Computed values

orthorhombic Al3Ni2Pt (Cmmm), Ga-for-Al substitution (14-fold site), 8.33% Ga doping / DFT (PBEsol) / near-Fermi-level density of states (DOS, window half-width ≈ 0.4 eV) 0.382 states/eV per atom
monoclinic ordered Sn0.5Ge0.5Se (P21/m), atomically thin sheet, 2-layer / rev-vdW-DF2 / nearest-neighbor distance averaged over all atoms 2.644 Å / thickness t measured between outermost atomic centres 19.79 Å / average interlayer distance d 11.33 Å
RuRhAl (I4mm) / DFT (PBE) / near-Fermi-level density of states (DOS, window half-width ≈ 0.4 eV) 1.236 states/eV per atom
tetragonal TiHfPb2O6 (I4mm), Sb-for-Pb substitution, substitution level 1/8 / DFT (PBEsol) (remark: doubtful: the moment doesn't fit the electron count, so bands are partly filled on this k-mesh) / calculated widest band gap in the vicinity of the Fermi level 2.296 eV / calculated energy gap between occupied and unoccupied states 0.000 eV
orthorhombic PdPtFe2 (Pmmm), (110) surface, film thickness 8.7 Å / DFT (PBEsol) / near-Fermi-level density of states (DOS, window half-width ≈ 0.2 eV) 0.917 states/eV per atom / near-EF spin polarization -61.58 % / maximum local spin moment 3.007 Bohr magnetons
Ga2PAs (Cm), neutral As vacancy (site 2 of 2), 32-atom cell / DFT (LDA) / calculated widest band gap in the vicinity of the Fermi level 0.701 eV / calculated energy gap between occupied and unoccupied states 0.000 eV; vs measured: undoped GaP0.5As0.5 (alloy, F-43m): band gap 2.05 eV
tetragonal Pt8Ti (I4/mmm), (001) surface, film thickness 3.9 Å / DFT (r2SCAN) / near-Fermi-level density of states (DOS, window half-width ≈ 0.2 eV) 1.142 states/eV per atom
tetragonal SnCs2GeCl6 (P4/mmm) / DFT (PBEsol) (remark: doubtful: the gap is so narrow that the bands may be inverted) / harmonic average of the effective mass of holes over crystal directions 0.043 mₑ